- sodium perchlorate (NaClO4) [P-43m]: hybrid DFT (HSE06) magnetization M 0.00 μ_B/atom
- LiRuZn2 [Fm-3m]: DFT (r2SCAN) magnetization M 0.00 μ_B/atom
- LiAsSe2 [Cc]: rev-vdW-DF2 magnetization M 0.00 μ_B/atom
- boron oxyfluoride (BOF) [P3m1]: r2SCAN+rVV10 magnetization M 0.00 μ_B/atom